Calculated properties

Within ωB97M-V//r2SCAN+rVV10, SiHMe(OEt)2 adsorbed on hydroxylated α-Al2O3(0001), with 15.3 bridging OH per nm² (0.73 intact molecules per nm²) (remark: not checked against measurements) is found to have an adsorption energy, negative when adsorption is favourable of -1.09 eV. the aqueous cleavage of the Si-N bond of Si(OH)3-NHSiH3 (a cluster model of silicon nitride) by HF2⁻ (3 further explicit waters, etchant at 1 mol/L, associative path) was studied in ωB97M-V/C-PCM//B3LYP-D4 (remark: this method missed its lab check), where its ΔG of the reactant complex vs. separated reactants (25 °C) equals 7.4 kJ/mol, its Gibbs energy of activation for TS1 measured from the separated reactants (Si-F formation and H transfer, 25 °C) equals 48.6 kJ/mol, its ΔG of the first intermediate (adduct) vs. separated reactants at 25 °C equals 28.3 kJ/mol, its free energy of the second transition state (2 hydrogen transfers) with respect to the isolated reactants at 25 °C equals 62.3 kJ/mol, its Gibbs free energy of the second intermediate (adduct) relative to the separated reactants at 25 °C equals 5.5 kJ/mol and its ΔG(TS3, Si–N cleavage) vs. separated reactants at 25 °C equals 9.4 kJ/mol. Within PBE0-D3(BJ)/SMD//B3LYP-D4, OH⁻-mediated Si–N bond breaking in the Si(NHSiH₃)(NH₂)₂-NH₂ cluster model of silicon nitride in water (3 additional explicit water molecules, 1 M etchant, associative mechanism) (remark: this method missed its lab check) is found to have a ΔG of the reactant complex vs. separated reactants (25 °C) of 23.0 kJ/mol, a G(TS1) − G(separated reactants) for Si–O formation at 25 °C of 64.5 kJ/mol, a ΔG of the first intermediate (adduct) vs. separated reactants at 25 °C of 35.7 kJ/mol, a ΔG of TS2 vs. separated reactants (H transfer, 25 °C) of 35.2 kJ/mol, a Gibbs free energy of the second intermediate (adduct) relative to the separated reactants at 25 °C of 21.3 kJ/mol and a Gibbs free energy of the product complex relative to the separated reactants at 25 °C of -35.1 kJ/mol. N* on W(110) was studied in RPBE//rev-vdW-DF2 (remark: the same calculation in rev-vdW-DF2 missed its lab check), where its E_form using NH₃ gas and H₂ gas as references equals -0.72 eV. Within CCSD(T) with measured sublimation enthalpies and rev-vdW-DF2's formation energy of the solid, the deposition of NbSi₂(s) from NbI₅(g) and 13/2 SiH₃Cl(g), releasing 5/4 SiI₄(g), 13/4 SiH₂Cl₂(g) and 13/2 H₂(g) is found to have a change in enthalpy on reaction, ΔH, at 298 K of -3.18 eV. The etch step HCl(g) → Cl (on 3 Mo) + H (on 1 O) (HCl splitting its H-Cl bond, starting over Mo and O) on Mo(110), with half a layer of O in threefold hollows (2×1) (1.12 nm² slab cell) was studied in RPBE//r2SCAN+rVV10 (remark: not checked against measurements), where its ΔE_ads before reaction (negative if bound) equals 0.14 eV and its reaction energy from the separated reactants to the product equals -0.59 eV. An In atom (bonded to 5 O; 2.45 Å from the defect) at interstitial H (charge +1; as a hydroxyl; nearest metals In at 2.5 Å, In at 2.6 Å, In at 2.8 Å, In at 2.9 Å and In at 2.9 Å) in a-InGaO (In:Ga = 3:1) was studied in r2SCAN meta-GGA (remark: not checked against measurements; a learned potential made the glass; without the cell's charged background, about 0.2 eV higher per unit of positive charge; with the core hole its sign may differ), where its initial-state contribution to the In 1s binding energy shift from the average over In atoms in the defect-free film equals 0.06 eV and its initial-state contribution to the In 1s binding energy shift, referenced to the same atom with no defect present equals 0.38 eV. Within ωB97X-D3(BJ), gaseous AsH(tBu)⁻ (singlet, anion of: (tert-butyl)hydridoarsenic) is found to have an As–H interatomic distance (central atom to ligand) of 1.539 angstrom, an As–C interatomic distance (central atom to ligand) of 2.020 angstrom and a C-As-H bond angle of 94 degrees. Within HSE06 hybrid DFT, F_O in low-density a-InGaZnO₄ (5.24 g/cm³) (O site originally coordinated by two Ga at 1.81 and 1.86 Å and one Zn at 2.00 Å) (remark: a learned potential made the glass; not checked against measurements; one site in one model) is found to have a reaction energy for filling the oxygen vacancy with ½F₂ (charge state 0 → +1, Fermi level at the CBM, negative if favorable) of -4.38 eV and a reaction energy for filling the oxygen vacancy with ½F₂ (charge state +2 → +1, Fermi level at the CBM, negative if favorable) of -5.60 eV. Within DFT-LDA, (Dy, F) co-doped anatase TiO₂ (1 Dy_Ti + 1 F_O in 8 f.u.) (most stable configuration found, fully relaxed cell, Cm symmetry, parent anatase axes a ≤ b) (remark: not checked against measurements; the anatase cell is probably only metastable; includes local shifts around the defects) is found to have a site-averaged Ti polar displacement δ_a of 0.017 angstrom, a polar displacement parallel to b averaged over titanium sites of 0.000 angstrom and a mean polar off-centring of titanium along the c axis of 0.056 angstrom. a free-standing ZrO₂ slab (parent phase: polar orthorhombic Pca21, orientation: (111), cation layers: 8) (polarized along c, with OH⁻ and H⁺ bound to the positive and negative surfaces respectively, each at a coverage of 1 per 46 Å²) was studied in r2SCAN+rVV10 (remark: not checked against measurements; sensitive to the arrangement of H; the k-mesh can miss a band edge), where its bulk-based EA of the positively polarized surface equals 2.54 eV and its electron affinity χ of the negatively poled surface, referenced to the bulk conduction band minimum equals 2.00 eV. Within r2SCAN+rVV10, originally adsorbate-free amorphous HfO₂ following an uptake of 7.5 HF per nm² (1.20 nm² slab cell) (remark: a rebuilt layer, which a real surface needn't reach; from a provisional projection; one patch of a glass that a learned potential made) is found to have a bond-averaged F-Hf ICOHP for added F atoms with Hf coordination number 1 of -6.18 eV and an ICOBI-derived mean bond order of F–Hf bonds formed by added F having 1 Hf in the first coordination shell of 0.69. As on Si's site next to F on O's site in α-quartz SiO2 (P3221) (charge +1, spin 1/2, about C1 symmetry, nucleus: O with 1 Si at 1.67 Å and 1 As at 1.71 Å, 1.71 Å from the atom with the most spin) was studied in HSE06 hybrid DFT (remark: this charge is never the stable one), where its ¹⁷O isotropic hyperfine coupling constant equals -26.7 MHz, its ¹⁷O anisotropic hfi parameter (A∥ − a)/2 equals -29.3 MHz, its ¹⁷O quadrupolar coupling constant C_Q equals -7.92 MHz, its EFG asymmetry (V_xx − V_yy)/V_zz equals 0.51, its integrated spin magnetization in the atom's Voronoi volume equals 0.156 electrons and its N_s↑ − N_s↓ in the atom's PAW sphere equals 0.004 electrons. gaseous Sn(CH2Ph)Cl3 (name: (benzyl)trichlorotin) was studied in binary-encounter-Bethe (BEB) theory on Hartree-Fock orbitals with an ωB97M-V threshold (remark: not checked against measurements), where its peak electron-impact total ionization cross section (TICS) equals 26.5 Å² and its electron ionization (EI) cross-section peak energy equals 72 eV. A vacancy of Sr in tetragonal SrTiO3 (I4/mcm) (charge -1, spin 1/2, about C1 symmetry) was studied in r2SCAN on HSE06 geometries (remark: this charge is never the stable one; some of the distortion may be the host's own), where its total spin-up minus spin-down population of the O atoms equals 1.09 electrons, its total spin-up minus spin-down population of the Sr atoms equals -0.01 electrons and its total spin-up minus spin-down population of the Ti atoms equals -0.07 electrons. Within rev-vdW-DF2, Co(C₂H₄)Cl* dissociation into CoCl* and C₂H₄* on Co(0001) (remark: this method missed its lab check) is found to have an activation barrier relative to the adsorbed reactant of 0.35 eV.